formula; case; experiment; method; lattice constant a [Å]; c [Å]; mass density [g cm⁻³]; average nearest-neighbor distance [Å]; distance from silver to the closest atom in its first coordination shell [Å]; longest Ag bond length in the first coordination shell [Å]
γ-CuTi-type AgTi; -0.75% biaxial strain parallel to (001); unstrained AgTi (tP4, P4/nmm): a = 4.11 Å; DFT (PBE); 2.890; 8.302; 7.459; 2.838; 2.890; 2.962